crystal & space group & theory & result \\
\hline
C$_7$H$_{17}$NO$_2$Si & P2$_1$, monoclinic & r²SCAN+rVV10 & average Bader charge of N -1.16 e; average Bader charge of H 0.11 e; average Bader charge of Si 2.92 e; average Bader charge of C -0.15 e; average Bader charge of O -1.29 e \\
SrPdNpO$_6$ & P$\bar{3}$1c, trigonal & r²SCAN shifted to the HSE06 gap & RI (long-wavelength limit) 2.23; high-frequency relative permittivity 4.96; real refractive index (589 nm) 2.34; Δn(λ → ∞) 0.246; optical anisotropy Δn (589 nm) 0.298; Abbe number V$_d$ 14 \\
C$_3$H$_5$N$_2$O$_4$PZn & P2$_1$/c, monoclinic & r²SCAN+rVV10 shifted to the HSE06 gap & E$_{onset}$ (direct absorption, α = 1/μm) 6.13 eV; calculated energy difference ΔE (absorption onset minus band gap) 0.16 eV; E$_{onset}$ (direct absorption, α = 10/μm) 6.17 eV; α$_{dir}$(589 nm) 0.00 per μm; ideal solar cell efficiency η (thickness L = 0.5 μm, direct absorption) 0.0 % \\
Ca$_2$PdZn$_3$Ga$_4$ & P$\bar{4}$m2, tetragonal & r2SCAN meta-GGA & interband ε$_2$ at 3 eV 11; interband ε$_2$ at 5 eV 5.9 \\
La$_2$Ir$_3$AgSb$_4$ & P$\bar{4}$m2, tetragonal & r2SCAN meta-GGA & mean imaginary part of the interband dielectric function from 800 to 2500 nm 24 \\
BaPtV$_2$O$_8$ & P$\bar{3}$, trigonal & r²SCAN + spin-orbit coupling & energy separation of the spin-split valence bands 0.00 meV; valence-band spin-splitting constant 0.00 eV Å; CB spin splitting 0.00 meV; linear spin-splitting coefficient of the conduction band 0.00 eV Å \\
Li$_3$U$_2$ZrS$_6$ & C2/m, monoclinic & r2SCAN meta-GGA & maximum spin moment within an atomic sphere 2.33 μB \\
TaSe$_3$ (tantalum triselenide) & Pmmn, orthorhombic & r²SCAN+rVV10 & ε$_1$ at 633 nm 8.8; imaginary part of the dielectric constant at a wavelength of 633 nm 9.3 \\
DyPtSn & P$\bar{6}$2m, hexagonal & r2SCAN meta-GGA & interband ε$_2$ at 0.5 eV 8.3; interband ε$_2$ at 0.75 eV 6.7; interband ε$_2$ at 1 eV 15; interband ε$_2$ at 1.25 eV 23; interband ε$_2$ at 1.5 eV 28; interband ε$_2$ at 2 eV 20 \\
AuZn$_2$ & Pnma, orthorhombic & r2SCAN meta-GGA & first-neighbor distance r(Au–Zn) 2.65 Å; Zn–Zn nearest-neighbor distance 2.71 Å \\
η6-Cu5Sn4 & C2 & r2SCAN meta-GGA & Fermi-level density of states 0.32 per eV per atom \\
Rb2AgNbO4 & I-4 & r2SCAN meta-GGA & cell volume per atom 19.5 Å^3/atom \\